First-principles data

r²SCAN run on Co2NiPd8 (C2/m, monoclinic) finished: magnitude of the Ni quadrupole coupling constant = 9.76 MHz, max. NQR freq. (Ni) = 4.93 MHz
r²SCAN run on TaNiIr (C2/m) finished: magnitude of the Ir quadrupole coupling constant = 104 MHz, max. NQR freq. (Ir) = 55.2 MHz
r²SCAN run on MgAg4Au (C2/m, monoclinic) finished: magnitude of the Au quadrupole coupling constant = 92.2 MHz, max. NQR freq. (Au) = 46.2 MHz
r2SCAN+rVV10 run on RbHgI3·H2O (Cc) finished: magnitude of the Hg quadrupole coupling constant = 137 MHz, max. NQR freq. (Hg) = 77.2 MHz